Computed values

Q: What does HSE06 hybrid DFT give for the Ba_Hf-C_O associate in monoclinic HfO₂ [#14] (remark: the host may rearrange around Ba_Hf–C_O(+6); Ba_Hf–C_O(+6) may not be converged)?
A: The total magnetic moment in charge state +6 is 0 μB.

Task: estimate the HSE06 hybrid DFT result for the Cl_O-La_Al associate in alpha-Al₂O₃ (remark: Cl_O–La_Al(-1) is lower with its parts further apart; the host may rearrange around Cl_O–La_Al(-1)).
Answer: total magnetic moment in charge state -1 0 μB

Q: What does HSE06 hybrid DFT give for the Hf_Al-Hf_Al associate in rhombohedral perovskite LaAlO₃ (remark: the host may rearrange around Hf_Al–Hf_Al(0))?
A: The total magnetic moment in charge state 0 is 0 μB.